## hydroxylated monoclinic HfO2 (001) facet with 7.6 μ-OH groups per nm², Hf atom (bonded to 4 N, and to 2 O of the surface) of intact adsorbed Hf(NMe2)4, adsorption density 0.95 nm⁻²
PBEsol ΔSCF on r2SCAN+rVV10 geometries results
remark: not checked against measurements; at best metastable, as a reacted form is lower; less sure for a transition metal in a compound
ΔBE(Hf 4f7/2) vs. Hf bound to 4 N in Hf(NMe2)4(g): 0.58 eV